DFT results

theta-Al2O3 (C2/m), Si on Al's site next to interstitial H, in its lowest form at each charge; r²SCAN (remark: not checked against measurements); lowest principal value of the force dipole tensor at defect charge q = 0 (positive when it dilates the crystal): -4.3 eV; P_2 (q = 0), elastic dipole tensor eigenvalue with P_1 ≤ P_2 ≤ P_3 (positive for expansion): 2.9 eV; highest principal component of the elastic dipole tensor, P_max (charge state 0, positive for expansion of the host): 5.6 eV
α-cristobalite SiO2(101) with a single-silanol density of 4.9 nm⁻², band of the C-C stretch of CH bonded to two C and Hf (mixed with the rock of CH3 bonded to N; skeletal bend at Hf bonded to five C, two N and O; the lower in wavenumber of 2 such; one mode per cell) at the reacting site before the step O-Hf(C5H5)(NMe2)2* → O-HfH(C5H5)(NMe2)* + MeN=CH2 (earlier: HfCp(NMe2)3 binds at O-H and loses NMe2 as HNMe2), cell covering 1.6 square nanometres; rev-vdW-DF2 (remark: such values missed their lab check in r2SCAN+rVV10); harmonic frequency: 1124 cm^-1
isolated neutral N–Sc atom pair, lowest-energy electronic state found; scalar-relativistic r2SCAN; HOMO energy at 0.9 Å: -2.39 eV; HOMO energy at 1 Å: -2.39 eV; HOMO energy at 1.1 Å: -2.49 eV; HOMO energy at 1.2 Å: -2.89 eV; HOMO energy at 1.3 Å: -3.22 eV; HOMO energy at 1.4 Å: -3.43 eV
gas-phase reaction As(OiPr)3 → As(OH)(OiPr)2 + propene; ωB97M(2)//PBE0-D3(BJ) (remark: not checked against measurements); ΔH^‡(298 K), single step: 242.7 kJ mol⁻¹
RhAl (Pm-3m), H bound to the Al vacancy, 2 Rh and 1 Al around the hydrogen atom; r²SCAN; Bader charge on H: -0.16 e; H Bader volume: 4.1 Å³
gas-phase reaction BCl2(NMe2) → BCl(NMe2) + Cl; a collision-limit estimate on CCSD(T)//PBE0-D3(BJ) (remark: not checked against measurements); maximum possible log10 k∞ at 200 °C, k∞ in s⁻¹: -37.1; maximum possible log10 k∞ at 300 °C, k∞ in s⁻¹: -27.6; maximum possible log10 k∞ at 400 °C, k∞ in s⁻¹: -20.9
gaseous TaF4Cl⁻, doublet, anion of: chlorotetrafluorotantalum; ωB97X-D3(BJ); largest fluorine–tantalum–fluorine bond angle: 128 degrees
CH2CC(a) → CH2(a) + C2(a) on the copper (111) surface; RPBE//rev-vdW-DF2; forward barrier E_a,fwd, referenced to the adsorbed reactant: 2.12 eV
reaction SiH2Cl2* → SiH2Cl* + Cl* on Si-terminated ZrSi2(021) (axes c < a < b); RPBE//rev-vdW-DF2 (remark: DFT didn't follow the whole path); E_TS relative to the gas-phase reactant: 0.49 eV
interstitial oxygen in amorphous gallium zinc oxide (Ga:Zn = 1:5), charge 0, as a peroxide ion, with O bonded to Zn at 2.01 Å, Zn at 2.05 Å, Zn at 2.08 Å, and O bonded to Zn at 2.00 Å, Zn at 2.14 Å; r²SCAN (remark: a learned potential made the glass); internuclear separation of the bonded O–O pair: 1.498 angstrom; highest harmonic wavenumber of the defect with the host atoms frozen: 824 cm^-1; mean QTAIM charge of those O atoms: -0.72 e
interstitial N at the Σ11 (113)[1-10] symmetric tilt grain boundary in fluorite NiSi2, 1 solute atom per 0.72 nm²; r²SCAN (remark: not checked against measurements); Rice-Wang embrittlement energy per solute atom, signed negative for embrittlers and positive for cohesion enhancers, solute not redistributed after cleavage: -0.52 eV; work of separation with solute minus that without, per area (solute not moved to another surface site after cleavage): -0.12 J m-2; segregation energy to the free surface from an interstitial site in bulk NiSi2, solute left where cleavage leaves it (negative if bound): -2.27 eV
the gas-phase ion-pair formation e⁻ + Ti(OMe)4 → Ti(OMe)3⁺ + OCH3⁻ + e⁻; B2GP-PLYP-D3(BJ)//ωB97X-D3(BJ) (remark: not checked against measurements); thermochemical reaction threshold ΔE(0 K): 9.05 eV
amorphous InGaZnO4 with a low mass density of 5.53 g cm⁻³, O atom (bonded to 1 In, 1 Ga and 1 Zn; 2.99 Å from the defect) at interstitial H (charge +1; as a hydroxyl; nearest metals In at 2.6 Å, Zn at 2.7 Å, In at 2.8 Å, Ga at 3.0 Å and In at 3.1 Å); r²SCAN (remark: such values missed their lab check; a learned potential made the glass); NQCC C_Q for ¹⁷O: 5.15 MHz; η (EFG): 0.69
amorphous oxide with a metal composition of In:Ga:Zn = 4:2:3, Ga atom (with a share of the trapped electrons; neighbours O at 1.86, 1.87 and 1.90 Å; nearest metal In at 2.66 Å; 3.66 Å from the defect) at an O vacancy holding one H (charge -1; as H on metal; the missing O was bonded to 2 In and 1 Ga; nearest metals Ga at 1.7 Å, In at 2.1 Å, Zn at 2.7 Å, In at 3.4 Å and Zn at 3.5 Å); LAK on r2SCAN geometries (remark: such values missed their lab check; a learned potential made the glass; it may ionize in a larger cell; metals trap two of the electrons, and in HSE06 such forms are almost never as stable as charge +1; includes a lasting rearrangement of the glass); ⁷¹Ga quadrupole coupling constant (C_Q): 20.5 MHz; η (EFG): 0.72
H at an interstitial site in amorphous In-Ga-Zn oxide (In:Ga:Zn = 1:3:2 at. ratio), Fermi energy at E_C, chemical potential set by ½H2; DD-PBE0 (remark: a learned potential made the glass; not checked against measurements; some of its traps are shallow in r2SCAN, and may ionise in a larger cell); SD of E_form over sites (charge state -1): 0.30 eV
gas-phase reaction MoCp(allyl)(CO)2 + H2 → Mo(allyl)H(CO)2 + CpH; transition-state theory on CCSD(T)//PBE0-D3(BJ) (remark: not checked against measurements; the saddle lies below the separated products; oxidative addition wasn't searched); log10 k_eff (s⁻¹) per molecule at 100 Pa co-reactant pressure and 200 °C: -22.7; log10 k_eff (s⁻¹) per molecule at 100 Pa co-reactant pressure and 300 °C: -17.9; log10 k_eff (s⁻¹) per molecule at 100 Pa co-reactant pressure and 400 °C: -14.6
amorphous Ru80Al20, melt-quenched; GGA-PBEsol (remark: one sample is partly crystalline; a learned potential made the glass); volumetric mass density: 10.4 g/cm³
gas-phase reaction MoO2Br2 + Si(OH)2(OSiH3)2 → MoO2(OSi(OH)(OSiH3)2)Br + HBr, second reactant: a molecular model of a geminal silanol; surface modeled: silica; transition-state theory with Eckart tunneling on ωB97M-V//ωB97X-D3(BJ) (remark: not checked against measurements; another of the model's groups binds in the highest saddle, which may lie too low); log10 of the high-pressure-limit rate constant (cm³ molecule⁻¹ s⁻¹) at 100 °C: -21.9; log10 of the high-pressure-limit rate constant (cm³ molecule⁻¹ s⁻¹) at 200 °C: -20.9; log10 of the high-pressure-limit rate constant (cm³ molecule⁻¹ s⁻¹) at 300 °C: -20.2; log10 of the high-pressure-limit rate constant (cm³ molecule⁻¹ s⁻¹) at 400 °C: -19.7
oxygen vacancy in amorphous indium–gallium–zinc oxide (In:Ga:Zn atomic ratio 3:1:1), N = 168 atoms, sample 7, E_F − E_CBM = 0, with respect to ½O2; HSE06 (relaxed in HSE06) (remark: a learned potential made the glass; not checked against measurements); min. E_f over sites (charge state +2): 1.66 eV; min. E_f over sites (charge state 0): 2.37 eV
HfO2:(La,Nb) in the polar Pca2₁ phase, on 6.25% and 6.25% of cation sites respectively, (001) film, 0% biaxial strain, one Hf28La2Nb2O64 SQS; LDA (remark: not checked against measurements); cell length a: 5.203 angstrom; b-axis lattice constant: 5.017 angstrom; c-axis lattice parameter: 5.034 angstrom
amorphous oxide with a metal composition of In:Ga:Zn = 1:1:2, O atom (bonded to 2 In and 1 Ga; 3.54 Å from the defect) at interstitial H (charge -1; as a hydroxyl; nearest metals Ga at 2.4 Å, In at 2.7 Å, In at 2.8 Å, Zn at 3.0 Å and In at 3.0 Å); r²SCAN (remark: such values missed their lab check; a learned potential made the glass; it may ionize in a larger cell; metals trap two of the electrons, and in HSE06 such forms are almost never as stable as charge +1; includes a lasting rearrangement of the glass); NQCC C_Q for ¹⁷O: 3.80 MHz; η (EFG): 0.59
C2H4 adsorbed on β-Si3N4(0001) with 6.0 F and 6.0 NH per nm², coverage 0.67 per nm², intact; r2SCAN+rVV10 (remark: not checked against measurements); E_slab+ads − E_slab − E_ads,free: -0.28 eV
amorphous oxide with a metal composition of In:Ga:Zn = 2:1:2, O atom (bonded to 3 In and 1 Ga; 3.25 Å from the defect) at an O vacancy holding two H (charge +2; as one H on metal and a hydroxyl; the missing O was bonded to 1 In, 1 Ga and 2 Zn; nearest metals Zn at 1.8 Å, Zn at 2.0 Å, Ga at 2.2 Å, In at 2.9 Å and Zn at 3.3 Å); r²SCAN (remark: such values missed their lab check; a learned potential made the glass); NQCC C_Q for ¹⁷O: 2.87 MHz; η (EFG): 0.77
gaseous SnF2(OH)⁺, singlet, cation of: difluoro(hydroxo)tin; ωB97X-D3(BJ); central atom–ligand distance d(Sn–F): 1.842 angstrom; Sn–O distance: 1.873 angstrom; angle F-Sn-F: 115 degrees; minimum bond angle θ(F–Sn–O): 120 degrees; maximum F–Sn–O valence angle: 125 degrees